DFT-PBE predicts that monoclinic MoFeNi (No. 11) has a magnetic moment of 0.00 μB per atom.
DFT-PBEsol gives cubic ZrO2 (under 5 GPa pressure) a hole mass (harmonic mean over directions) of 0.701 m_e.
rev-vdW-DF2 predicts that tetragonal Cs2S (No. 136) has an electron effective mass of 0.38 electron masses.
DFT-PBEsol gives Zr4Si3Ge (P2/m) (on the lattice of Ti4Si3Ge) a density of states within about 0.2 eV of the Fermi level of 0.335 states/eV per atom.
DFT-PBEsol gives a sheet of WReS4 (uniaxial ε = +2% along the shortest lattice translation) a work function of 4.26 eV.
DFT (LDA) predicts that monoclinic Fe3Ni3Se8 (No. 12) ((001)-plane biaxial strain: -4.5%) has a volume of 14.4 Å³ per atom.
HSE06+D4 predicts that hexagonal ordered K1.5Na1.5Bi (No. 187) has a computed smallest direct gap of 0.339 eV.
BLYP predicts that cubic KMnF3 ((001)-plane biaxial strain: -2%) has a magnetic moment of 0.00 μB per atom.
DFT-r2SCAN predicts that alpha-CuInSe2 (-3% strain along the [001] axis, no transverse cell relaxation) has an energy relative to the unstrained cell of 5.677 meV/atom and a uniaxial stress, positive in tension of -2.514 GPa.
r²SCAN+SOC gives tetragonal Cd4Sn3Pb (No. 121) (remark: doubtful: it includes the strain energy of another functional's geometry) a formation energy of 0.18 eV per atom.
DFT-PBE predicts that tetragonal NaCuSe (No. 129) (+2.4% (110) biaxial strain, out-of-plane dimension fixed) has an energy relative to the unstrained cell of 5.188 meV/atom and a mean in-plane stress, positive in tension of 1.732 GPa.
DFT-PBE gives Al4ZrC4 (P-3m1) a volume of 11.9 Å³ per atom.
MACE-MPA-0 (machine-learned potential) gives tetragonal Hf2TiSnO8 (No. 111) (remark: without LO-TO splitting) a highest zone-center phonon of 713 cm⁻¹.
GW (G0W0@PBE) gives monoclinic AlCl3 (No. 12) (under uniaxial strain of +1% in the [010] direction) a computed smallest direct gap of 7.927 eV.
PET-OMat-S+D3(BJ) (machine-learned potential) gives orthorhombic InB6N7 (No. 42) (remark: without LO-TO splitting) a highest zone-center phonon of 1489 cm⁻¹.
DFT-r2SCAN gives rhombohedral CdZrO3 (No. 161) an electron effective mass of 0.42 electron masses.
EAM (force field) gives hexagonal Co3Cu (No. 187) a bulk modulus of 164 GPa.
PBE+U gives triclinic Sr4MgV3O12 (No. 1) a largest spin moment on one atom of 0.970 μB.
DFT-r2SCAN predicts that orthorhombic Ti4WCN4 (No. 44) has a density of states within about 0.2 eV of the Fermi level of 0.440 states/eV per atom.
PBE+D3(BJ) gives matlockite-type BiOBr (remark: without LO-TO splitting) a highest zone-center phonon of 452 cm⁻¹.
DFT-PBE gives cubic ordered Sn0.125Si0.375Ge0.5 (No. 215) (+2% (001) biaxial strain, out-of-plane dimension fixed) a lowest optical phonon at the zone centre (negative if imaginary) of 75.91 cm⁻¹.
MACE-MPA-0 (machine-learned potential) gives PbNaO2 (P4/mmm) a volume of 14.1 Å³ per atom.
mBJ predicts that rhombohedral LiPF6 (No. 148) ((0001)-plane biaxial strain: +2%) has a computed band gap of 11.11 eV.
DFT-PBEsol predicts that monoclinic GeSiN2O (No. 8) ((001)-plane biaxial strain: +1%) has a volume of 13.0 Å³ per atom.
optB88-vdW gives Ti2SiGe (P-6m2) (-2.4% biaxial strain in the (0001) plane, other dimensions held) (remark: without LO-TO splitting) a highest zone-center phonon of 409 cm⁻¹.
DFT (LDA) gives a sheet of ordered InTe0.25Se0.25S0.5 (remark: doubtful) an ionization energy of 6.08 eV.
PET-OMAD-S (machine-learned potential) predicts that orthorhombic CsPbI2Br (No. 47) (starting from the P21/m structure) has a formation energy of -1.20 eV per atom.
PW91 predicts that orthorhombic Na2Mg2SiSe (No. 25) has a volume of 28.1 Å³ per atom.
DFT (LDA) gives cubic PbMoO3 (No. 221) (cell parameters taken from PbBiO3) a density of states within about 0.4 eV of the Fermi level of 0.627 states/eV per atom.
DFT-PBE predicts that tetragonal NaLaSbI (No. 123) has an elastic constant C44 of 11.17 GPa, a Poisson's ratio (Hill average) of 0.267, a longitudinal speed of sound in a polycrystal of 3.452 km/s, a transverse speed of sound in a polycrystal of 1.947 km/s and an elastic Debye temperature of 197.0 K.
DFT-PBE gives hcp Cu (No. 194) a density of 8.790 g/cm³, a mean distance to the nearest neighbour of 2.559 Å, a lattice constant a of 2.559 Å, a lattice constant c of 4.233 Å and a mean distance from the Cu site to its 12 nearest neighbours of 2.570 Å. Experiment gives Cu (Fm-3m) a density of 8900 kg/m³ (300 K).
DFT-PBEsol gives orthorhombic CdHg2S3 (No. 44) a volume of 25.3 Å³ per atom.